Calculated properties

According to transition-state theory with Eckart tunneling on ωB97M-V//ωB97X-D3(BJ), the gas-phase conversion of Ta(CH3)Cl4 to TaCl5 via protonolysis by HCl with release of CH4 (remark: this method missed its lab check on rates) has a log10(k_∞/k_coll) at 100 °C of -9.4, a log10(k_∞/k_coll) at 200 °C of -8.3, a log10(k_∞/k_coll) at 300 °C of -7.6 and a log10(k_∞/k_coll) at 400 °C of -7.1.
At the transition-state theory with Eckart tunneling on ωB97M-V//ωB97X-D3(BJ) level, the gas-phase conversion of SiF(OH)3 to Si(OH)4 via protonolysis by H2O with release of HF (remark: this method missed its lab check on rates) shows a log10(k_∞/k_coll) at 100 °C of -18.6, a log10(k_∞/k_coll) at 200 °C of -15.9, a log10(k_∞/k_coll) at 300 °C of -14.1 and a log10(k_∞/k_coll) at 400 °C of -12.8.
According to transition-state theory with Eckart tunneling on ωB97M-V//ωB97X-D3(BJ), the gas-phase protolysis TaH2(CH3O)Cp2 + CH3OH → TaH(CH3O)2Cp2 + H2 (remark: this method missed its lab check on rates; part of the path wasn't followed, so the barrier may be higher) has a log10(k_∞/k_coll) at 100 °C of -17.1, a log10(k_∞/k_coll) at 200 °C of -14.6, a log10(k_∞/k_coll) at 300 °C of -13.0 and a log10(k_∞/k_coll) at 400 °C of -11.8.
According to transition-state theory with Eckart tunneling on ωB97M-V//ωB97X-D3(BJ), the gas-phase protolysis WCl4I + HI → WCl3I2 + HCl (remark: this method missed its lab check on rates; strong spin-orbit coupling is left out) has a log10(k_∞/k_coll) at 100 °C of -8.1, a log10(k_∞/k_coll) at 200 °C of -7.3, a log10(k_∞/k_coll) at 300 °C of -6.7 and a log10(k_∞/k_coll) at 400 °C of -6.3.
At the transition-state theory with Eckart tunneling on ωB97M-V//ωB97X-D3(BJ) level, the gas-phase protolysis TiCpCl3 + N2H4 → Ti(NH2NH)CpCl2 + HCl (remark: this method missed its lab check on rates; one step's saddle wasn't found in DFT) shows a log10(k_∞/k_coll) at 100 °C of -7.9, a log10(k_∞/k_coll) at 200 °C of -7.7, a log10(k_∞/k_coll) at 300 °C of -7.6 and a log10(k_∞/k_coll) at 400 °C of -7.5.
At the transition-state theory with Eckart tunneling on ωB97M-V//ωB97X-D3(BJ) level, the gas-phase oxygen transfer Pt(acac)2 + N2O → PtO(acac)2 + N2 (acac: acetylacetonate) (remark: this method missed its lab check on rates; a far lower saddle may exist) shows a log10(k_∞/k_coll) at 100 °C of -29.7, a log10(k_∞/k_coll) at 200 °C of -24.1, a log10(k_∞/k_coll) at 300 °C of -20.4 and a log10(k_∞/k_coll) at 400 °C of -17.8.
According to transition-state theory with Eckart tunneling on ωB97M-V//ωB97X-D3(BJ), the gas-phase abstraction Cu(P(CH3)3)Cp + Cl → Cu(P(CH2)(CH3)2)Cp + HCl (remark: not checked against measurements; overstated, as the saddle lies below the reactants; the pair may be trapped as a complex) has a log10(k_∞/k_coll) at 100 °C of -0.4, a log10(k_∞/k_coll) at 200 °C of -0.8, a log10(k_∞/k_coll) at 300 °C of -1.1 and a log10(k_∞/k_coll) at 400 °C of -1.3.
At the transition-state theory with Eckart tunneling on ωB97M-V//ωB97X-D3(BJ) level, the gas-phase reaction MoO2(acac)2 + SiH(NH2)3 → MoH(O)(OSi(NH2)3)(acac)2 (second reactant: a molecular model of a hydride on nitride; surface modeled: silicon nitride; acac: acetylacetonate) (remark: not checked against measurements) shows a log10(k_∞/k_coll) at 100 °C of -19.1, a log10(k_∞/k_coll) at 200 °C of -16.6, a log10(k_∞/k_coll) at 300 °C of -15.0 and a log10(k_∞/k_coll) at 400 °C of -13.9.